{"formula": "tetragonal AgHg2InS4", "sg": "I-42m", "xc": "r²SCAN", "r2SCAN electronic dielectric constant": 8.95}
{"formula": "CaSbBO5", "sg": "C2/c", "xc": "r²SCAN", "r2SCAN electronic dielectric constant": 3.54}
{"formula": "orthorhombic Ag2LiS4Sb", "sg": "Pmn21", "xc": "r²SCAN", "r2SCAN electronic dielectric constant": 6.23}
{"formula": "triclinic LaLiMo6S2Se6", "sg": "P1", "xc": "r²SCAN", "r2SCAN electronic dielectric constant": 12.75}
{"formula": "tetragonal KRbSi2", "sg": "I41/acd", "xc": "r²SCAN", "r2SCAN electronic dielectric constant": 5.95}
{"formula": "orthorhombic B4CaRe", "sg": "Pbam", "xc": "r²SCAN", "r2SCAN electronic dielectric constant": 19.25}
{"formula": "beta-divanadium pentoxide", "sg": "P21/m", "measured": "V2O5 (Pmmn): electronic permittivity 4", "xc": "r²SCAN", "r2SCAN electronic dielectric constant": 6.01}
{"formula": "Cd2In2Te5", "sg": "C2", "xc": "r²SCAN", "r2SCAN electronic dielectric constant": 8.33}
{"formula": "monoclinic O6TeZr2", "sg": "P21", "xc": "r²SCAN", "r2SCAN electronic dielectric constant": 4.97}
{"formula": "orthorhombic Cd5Mg19Te23", "sg": "Amm2", "xc": "r²SCAN", "r2SCAN electronic dielectric constant": 5.78}
{"formula": "Tl2Si3O7", "sg": "P-421m", "xc": "r²SCAN", "r2SCAN electronic dielectric constant": 3.39}
{"formula": "monoclinic CuLaTe2", "sg": "P21/c", "xc": "r²SCAN", "r2SCAN electronic dielectric constant": 11.70}
{"formula": "AgInSi2O6", "sg": "C2/c", "xc": "r²SCAN", "r2SCAN electronic dielectric constant": 3.28}
{"formula": "trigonal AlBe2CuO4", "sg": "P-3m1", "xc": "r²SCAN", "r2SCAN electronic dielectric constant": 4.45}
{"formula": "tetragonal Cd2GeP4Si", "sg": "I-4", "xc": "r²SCAN", "r2SCAN electronic dielectric constant": 10.16}
{"formula": "rhombohedral NaNdSe2", "sg": "R-3m", "xc": "r²SCAN", "r2SCAN electronic dielectric constant": 5.64}
{"formula": "triclinic Mo2O35V2W8", "sg": "P-1", "xc": "r²SCAN", "r2SCAN electronic dielectric constant": 5.28}
{"formula": "trigonal Ba4LiSbTe3", "sg": "P3m1", "xc": "r²SCAN", "r2SCAN electronic dielectric constant": 6.18}
{"formula": "Tm2(CN2)3", "sg": "R-3c", "xc": "r²SCAN", "r2SCAN electronic dielectric constant": 3.50}
{"formula": "orthorhombic AgCu2S2TaTe2", "sg": "P222", "xc": "r²SCAN", "r2SCAN electronic dielectric constant": 6.61}
{"formula": "orthorhombic Hg3MgS3Se", "sg": "Pmm2", "xc": "r²SCAN", "r2SCAN electronic dielectric constant": 8.46}
{"formula": "tetragonal plumbous oxide", "sg": "P4/nmm", "xc": "r²SCAN", "r2SCAN electronic dielectric constant": 5.57}
{"formula": "rhombohedral scandium orthoaluminate", "sg": "R-3", "xc": "r²SCAN", "r2SCAN electronic dielectric constant": 3.84}
{"formula": "triclinic Cu2HgO4", "sg": "P-1", "xc": "r²SCAN", "r2SCAN electronic dielectric constant": 9.48}
{"formula": "rock-salt CdS", "sg": "Fm-3m", "measured": "CdS (wurtzite, P63mc): electronic permittivity 5.31", "xc": "r²SCAN", "r2SCAN electronic dielectric constant": 7.75}
{"formula": "chalcopyrite copper gallium ditelluride", "measured": "electronic permittivity 8 (298 K, from refractive index squared)", "xc": "r²SCAN", "r2SCAN electronic dielectric constant": 11.71}
{"formula": "trigonal Cd2I3", "sg": "P-3m1", "xc": "r²SCAN", "r2SCAN electronic dielectric constant": 4.94}
{"formula": "hexagonal CuGa2P3Sr2", "sg": "P-6m2", "xc": "r²SCAN", "r2SCAN electronic dielectric constant": 10.68}
{"formula": "hexagonal HfMgS2", "sg": "P63/mmc", "xc": "r²SCAN", "r2SCAN electronic dielectric constant": 14.42}
{"formula": "monoclinic Cd7Mg16S16Se8Sn", "sg": "Pm", "xc": "r²SCAN", "r2SCAN electronic dielectric constant": 4.64}
{"formula": "monoclinic AlSbTeZn", "sg": "Cc", "xc": "r²SCAN", "r2SCAN electronic dielectric constant": 9.32}
{"formula": "cubic LiSbSe2", "sg": "Fd-3m", "xc": "r²SCAN", "r2SCAN electronic dielectric constant": 12.27}